[r²SCAN] Al3Ir (space group P63/mmc), free-standing 1.16 nm thick (0001) film, 9 atomic layers, both faces Al-terminated and cut 1.32 Å above the next Al/Ir layer (remark: not checked against measurements; magnetic here, unlike the bulk, perhaps spuriously): energy per atom relative to the bulk crystal at 0 K = 0.241 eV per atom, surface excess energy based on nominal area at 0 K = 1.47 J/m^2
[GGA-PBEsol] hexagonal Co (cobalt) (space group P6_3/mmc, No. 194), free-standing (0001) nanofilm (thickness 3.96 nm), 20-layer slab (remark: not checked against measurements): energy per atom relative to the bulk crystal at 0 K = 0.082 eV per atom, surface excess energy based on nominal area at 0 K = 2.53 J/m^2
[PBEsol on rescaled r²SCAN geometries] tetragonal Al3Zr (zirconium trialuminide) (space group I4/mmm, No. 139), isolated [110] nanowire with a diameter of 0.56 nm, made, D0₂₃-type, 8 atoms per period along the axis, Al6Zr2 (remark: not checked against measurements; partly reconstructed from the ideal cut): energy per atom relative to the bulk crystal at 0 K = 1.422 eV per atom, surface excess energy based on nominal area at 0 K = 1.85 J/m^2
[PBEsol on rescaled r²SCAN geometries] cubic OsSi (osmium monosilicide) (space group Pm-3m, No. 221), free-standing (110) nanofilm (thickness 0.42 nm), 2-layer slab (remark: not checked against measurements): energy per atom relative to the bulk crystal at 0 K = 0.887 eV per atom, surface excess energy based on nominal area at 0 K = 2.33 J/m^2
[RPBE on rescaled r²SCAN geometries] TaC (space group Fm-3m), free-standing 1.93 nm thick (111) film, 15 atomic layers, both faces Ta-terminated (remark: not checked against measurements): E − E_bulk per atom (0 K, μ of excess atoms set to that of metallic Ta) = 0.127 eV per atom, excess energy per unit nominal surface area at 0 K with metallic tantalum as the reference for surplus atoms = 1.74 J/m^2
[r²SCAN] hexagonal Ti (titanium) (space group P6_3/mmc, No. 194), free-standing (10-11) nanofilm (thickness 2.9 nm), 26 atomic layers, Ti termination top and bottom, bulk-truncated d12 = 0.37 Å (remark: not checked against measurements; magnetic here, unlike the bulk, perhaps spuriously): energy per atom relative to the bulk crystal at 0 K = 0.146 eV per atom, surface excess energy based on nominal area at 0 K = 1.96 J/m^2
[r²SCAN] hexagonal TaSi2 (tantalum disilicide) (space group P6_222, No. 180), free-standing (0001) nanofilm (thickness 2.4 nm), 11-layer slab (remark: not checked against measurements): energy per atom relative to the bulk crystal at 0 K = 0.187 eV per atom, surface excess energy based on nominal area at 0 K = 2.49 J/m^2
[RPBE on rescaled r²SCAN geometries] tetragonal TaP (tantalum phosphide) (space group I4_1md, No. 109), free-standing (112) nanofilm (thickness 3.04 nm), Ta-terminated upper face, dissimilar lower face, 28 atomic layers (remark: not checked against measurements): energy per atom relative to the bulk crystal at 0 K = 0.134 eV per atom, surface excess energy based on nominal area at 0 K = 2.05 J/m^2